Calculated properties

compound & space group & case & theory & extinction ratio of the wire-grid polariser at a wavelength of 193 nm [dB] & pass-axis transmittance of the wire grid at 193 nm [%] \\
\hline
tetragonal Ca1 Fe2 Si2 & I4/mmm & gap: HSE06, wavelength: 193, period: 100, width: 30, height: 150 & Meep, on r2SCAN & 24.0 & 28 \\
orthorhombic Mg3 N4 W1 & Pmn2$_1$ & - & Meep, on r2SCAN with the gap of HSE06 & 36.9 & 22 \\
Na4PbBi3 & Pmma & - & Meep, on r2SCAN+rVV10 & 9.5 & 26 \\
spinel ZnGa$_2$O$_4$ & - & - & Meep, on r2SCAN with the gap of HSE06 & 7.2 & 64 \\
monoclinic Ge1 Pr4 Sb1 Te2 & P2/m & - & Meep, on r2SCAN+rVV10 & 18.6 & 30 \\
trigonal Ag1 Ga1 Zn1 & P3m1 & - & Meep, on r2SCAN & 3.9 & 23 \\
tetragonal Ga1 Nb1 O6 Sr2 & I4/m & gap: HSE06, wavelength: 193, period: 100, width: 30, height: 200 & Meep, on r2SCAN+U with the gap of HSE06 & 55.2 & 19 \\
ScCu6Si2 & P-3m1 & - & Meep, on r2SCAN & 18.5 & 28 \\
bcc Fe & - & - & Meep, on r2SCAN & 6.1 & 21 \\
orthorhombic As3 La4 S1 & Cmmm & gap: HSE06, wavelength: 193, period: 100, width: 30, height: 150 & Meep, on r2SCAN & 28.6 & 28 \\
orthorhombic Ba2 N3 U1 & Cmme & - & Meep, on r2SCAN with the gap of HSE06 & 38.2 & 28 \\
cubic Hf3 P1 Se3 & Pm-3m & - & Meep, on r2SCAN+rVV10 & 27.6 & 28 \\